With RPBE//rev-vdW-DF2, we obtain for HCHO adsorbed on Rh(111) precovered with 11.9 F per nm² (1.01 nm² cell) (remark: the same calculation in rev-vdW-DF2 missed its lab check on clean surfaces) an adsorption energy (negative if bound) of -0.36 eV and a change in adsorption energy from the clean surface (positive if weaker) of -0.02 eV.
Calculations on (benzene)(1,3-cyclohexadiene)ruthenium adsorbed on bare θ-TaN(0001), ending in Ta (coverage 1.12 per nm², intact) with r2SCAN+rVV10 (remark: this method missed its lab check; the program warned about an electronic state; partly dissociated, with a bond stretched by over 18%; the surface is metastable, as it has a lower form) yield an adsorption energy (negative if bound) of -6.42 eV.